First-principles data

At the vdW-DF2 level, substitutional P on the O site (site 1 of 5) in orthorhombic BaV2O6 [C222] (1 in 18) shows a total magnetization of the cell of 1 Bohr magnetons and a maximum local spin moment of 0.360 Bohr magnetons.
According to DFT (r2SCAN), substitutional O on the N site (site 3 of 4) in trigonal In6N4PAs [P3m1] (1 in 12) (remark: doubtful) has a total magnetization of the cell of 0.000 Bohr magnetons and a maximum local spin moment of 0.000 Bohr magnetons.
According to DFT (r2SCAN), C substituting for Ni in Ni2SiO4 [Fd-3m] (1 in 16) has a total magnetization of the cell of 30 Bohr magnetons and a maximum local spin moment of 1.690 Bohr magnetons.
According to r2SCAN+D3(BJ)-ATM, Re substituting for In in hexagonal InGaO3 [P63/mmc] (1 in 8) (remark: doubtful: the moment doesn't fit the electron count, so bands are partly filled on this k-mesh) has a total magnetization of the cell of 2.936 Bohr magnetons and a maximum local spin moment of 1.736 Bohr magnetons.
At the SCAN+rVV10 level, substitutional Ta on the Zn site in orthorhombic ZnSiN2 [Pna21] (1 in 8) (remark: doubtful) shows a total magnetization of the cell of 1 Bohr magnetons and a maximum local spin moment of 0.789 Bohr magnetons.
At the DFT-LDA level, substitutional P on the Mg site in lithium niobate-type MgTiO3 (1 in 8) shows a total magnetization of the cell of 1 Bohr magnetons and a maximum local spin moment of 0.213 Bohr magnetons.
At the DFT (PBEsol) level, substitutional Ir on the Pb site (6-fold site) in red lead (Pb3O4) (1 in 12) shows a total magnetization of the cell of 1 Bohr magnetons and a maximum local spin moment of 0.468 Bohr magnetons.
At the DFT (r2SCAN) level, P substituting for S in Ag2MnGeS4 [I-4] (1 in 16) shows a total magnetization of the cell of 1 Bohr magnetons and a maximum local spin moment of 4.300 Bohr magnetons.
According to r2SCAN+rVV10, substitutional Au on the Si site in B20 CoSi (1 in 16) (remark: doubtful: the moment doesn't fit the electron count, so bands are partly filled on this k-mesh) has a total magnetization of the cell of 4.014 Bohr magnetons and a maximum local spin moment of 0.549 Bohr magnetons.
At the WC level, substitutional S on the F site in rhombohedral K2TlGaF6 [R-3] (1 in 18) shows a total magnetization of the cell of 1 Bohr magnetons and a maximum local spin moment of 0.589 Bohr magnetons.
At the LAK level, substitutional W on the Ta site (site 2 of 2) in monoclinic LaLuTa2O8 [P2] (1 in 4) shows a total magnetization of the cell of 1 Bohr magnetons and a maximum local spin moment of 0.807 Bohr magnetons.
At the WC level, the neutral Ni vacancy (site 2 of 2) in rhombohedral LiNiF3 [R-3] (40-atom cell) shows a total magnetization of the cell of 0.036 Bohr magnetons and a maximum local spin moment of 1.658 Bohr magnetons.
According to PBEsol+D3, substitutional Cu on the Mg site in cubic RbMgCl3 (1 in 7) has a total magnetization of the cell of 1 Bohr magnetons and a maximum local spin moment of 0.477 Bohr magnetons.
According to AM05, substitutional I on the Se site (next to 3 Cr and 1 Cu) in cubic CuCr4AlSe8 [F-43m] (6.25% I) (remark: doubtful: the moment doesn't fit the electron count, so bands are partly filled on this k-mesh) has a total magnetization of the cell of 24.89 Bohr magnetons and a maximum local spin moment of 3.335 Bohr magnetons.
According to rev-vdW-DF2, substitutional C on the S site in tetragonal GeS2 [P42/nmc] (1 in 16) has a total magnetization of the cell of 1.998 Bohr magnetons and a maximum local spin moment of 0.782 Bohr magnetons.
At the optPBE-vdW level, Au substituting for Pt (next to 2 Co and 10 Pt) in CoPt5 [P-62m] (1 in 30) (remark: doubtful) shows a total magnetization of the cell of 23.42 Bohr magnetons.
At the DFT (r2SCAN) level, Nb substituting for Ge in post-perovskite MgGeO3 [Cmcm] (1 in 6) shows a total magnetization of the cell of 1 Bohr magnetons and a maximum local spin moment of 0.496 Bohr magnetons.
According to hybrid DFT (HSE06), substitutional Pb on the Li site (next to 1 As, 3 Li and 2 Sb) in orthorhombic ordered CsLi2As0.5Sb0.5 [Pmm2] (1 in 16) (remark: doubtful) has a total magnetization of the cell of 0.250 Bohr magnetons and a maximum local spin moment of 0.038 Bohr magnetons.
According to DFT (r2SCAN), the neutral N vacancy (site 1 of 3) in orthorhombic GaAlBN3 [Cmc21] (24-atom cell) (remark: doubtful) has a total magnetization of the cell of 0.500 Bohr magnetons and a maximum local spin moment of 0.051 Bohr magnetons.
At the MS-B86bl level, substitutional Hf on the Cu site in 2H β-CuCNS (1 in 8) shows a total magnetization of the cell of 3 Bohr magnetons and a maximum local spin moment of 1.168 Bohr magnetons.
According to DFT (r2SCAN), a neutral O vacancy (site 1 of 2) in CsRbLa2O4 [P-6m2] (32-atom cell) has a total magnetization of the cell of 0.000 Bohr magnetons and a maximum local spin moment of 0.000 Bohr magnetons.
According to r2SCAN+rVV10, Sc substituting for Te in alpha-TeO2 [P41212] (1 in 16) has a total magnetization of the cell of 1 Bohr magnetons and a maximum local spin moment of 0.091 Bohr magnetons.
According to PBEsol+SOC, substitutional Rb on the Sr site in monoclinic Sr2PrSbO6 [P21/c] (25% Rb) (remark: doubtful) has a total magnetization of the cell of 2.892 Bohr magnetons, a maximum local spin moment of 1.429 Bohr magnetons and a maximum absolute local orbital moment of 1.069 Bohr magnetons.
According to DFT (PBEsol), a neutral native P interstitial in orthorhombic B4PAsSb2 [Pmm2] (64-atom cell) (remark: doubtful) has a total magnetization of the cell of 0.250 Bohr magnetons and a maximum local spin moment of 0.021 Bohr magnetons.